DFT results

- SnFeMo (F-43m, no. 216): r2SCAN shifted to the HSE06 gap refractive index at long wavelengths 5.58, electronic permittivity 31.1, refractive index at 589 nm 4.41, onset of direct absorption at 1 per μm 1.19 eV, theoretical onset above band gap 0.62 eV, onset of direct absorption at 10 per μm 1.49 eV
- Rb2CeS2Cl2 (I4/mmm): r2SCAN+rVV10 shifted to the HSE06 gap refractive index at long wavelengths 2.11, electronic permittivity 4.43, refractive index at 589 nm 2.10, birefringence at long wavelengths 0.450, birefringence at 589 nm 0.344, onset of direct absorption at 1 per μm 1.57 eV
- In4CdAs4S (R3m, no. 160): r2SCAN+rVV10 shifted to the HSE06 gap refractive index at long wavelengths 3.27, electronic permittivity 10.7, refractive index at 589 nm 3.55, birefringence at long wavelengths 0.156, birefringence at 589 nm 0.093, onset of direct absorption at 1 per μm 0.54 eV
- TiCr2Ag2Se6 (P-31m, no. 162): r2SCAN shifted to the HSE06 gap refractive index at long wavelengths 3.60, electronic permittivity 13.0, refractive index at 589 nm 3.92, birefringence at long wavelengths 0.276, birefringence at 589 nm 0.068, onset of direct absorption at 1 per μm 1.29 eV
- Fr2PaCl6 (P-3m1): r2SCAN+rVV10 shifted to the HSE06 gap refractive index at long wavelengths 1.70, electronic permittivity 2.90, refractive index at 589 nm 1.72, birefringence at long wavelengths 0.015, birefringence at 589 nm 0.016, Abbe number 50
- PuCsCl4 (P21/c, no. 14): r2SCAN+rVV10 shifted to the HSE06 gap refractive index at long wavelengths 1.68, electronic permittivity 2.81, refractive index at 589 nm 1.70, birefringence at long wavelengths 0.044, birefringence at 589 nm 0.044, Abbe number 39
- PaFr3S4 (Cmmm, no. 65): r2SCAN+rVV10 shifted to the HSE06 gap refractive index at long wavelengths 2.10, electronic permittivity 4.42, refractive index at 589 nm 2.22, birefringence at long wavelengths 0.152, birefringence at 589 nm 0.192, onset of direct absorption at 1 per μm 3.01 eV
- AlHgSeBr (P3m1, no. 156): r2SCAN+rVV10 shifted to the HSE06 gap refractive index at long wavelengths 2.33, electronic permittivity 5.41, refractive index at 589 nm 2.52, birefringence at long wavelengths 0.069, birefringence at 589 nm 0.157, onset of direct absorption at 1 per μm 2.75 eV